Calculated properties

crystal & system & method & result \\
\hline
the first transition state in the aqueous cleavage of the Si-O bond of Si(OH)-O at a corner of the prism Si6O9, on the edge between its two triangles, whose other corners bear H (a cluster model of SiO2) by water & 3 further explicit waters, in pure water, associative path; at this point: Si-O forms & ωB97M-V/SMD//B3LYP-D4 & WBI of the Si–O bond to the leaving group 0.69; IAO atomic charge at the Si centre 1.91 e; charge of the departing O atom in the intrinsic atomic orbital basis -1.00 e; Wiberg index of the developing Si···O bond 0.16 \\
second transition state in the aqueous cleavage of the Si-O bond of Si(CH=CH2)(OH)2-OSiH3 (a cluster model of a low-k film or a silane's monolayer) by water (helped by H3PO4) & 3 further explicit waters, etchant at 1 mol/L, associative path; at this point: H transfer & ωB97M-V/SMD//B3LYP-D4 & WBI of the Si–O bond to the leaving group 0.50; IAO atomic charge at the Si centre 1.75 e; charge of the departing O atom in the intrinsic atomic orbital basis -0.99 e \\
transition state 1 in the aqueous-phase Si–O scission of the SiO$_{2}$ model cluster Si(OH)$_{3}$-OSiH$_{3}$ by HF & 4 further explicit waters, etchant at 1 mol/L, associative path; at this point: Si-F forms & ωB97M-V/SMD//B3LYP-D4 & WBI of the Si–O bond to the leaving group 0.67; IAO atomic charge at the Si centre 1.92 e; charge of the departing O atom in the intrinsic atomic orbital basis -1.02 e; Wiberg index of the developing Si···F bond 0.19 \\
first transition state along the H$_{2}$SO$_{4}$-mediated Si–O hydrolysis pathway of an aqueous Si(OH)$_{2}$F-OSi(OH)$_{3}$ cluster representing SiO$_{2}$ & 3 further explicit waters, etchant at 1 mol/L, its parts already together, associative path; at this point: Si-O forms & ωB97M-V/SMD//B3LYP-D4 & WBI of the Si–O bond to the leaving group 0.71; IAO atomic charge at the Si centre 1.98 e; charge of the departing O atom in the intrinsic atomic orbital basis -1.02 e; Wiberg index of the developing Si···O bond 0.20 \\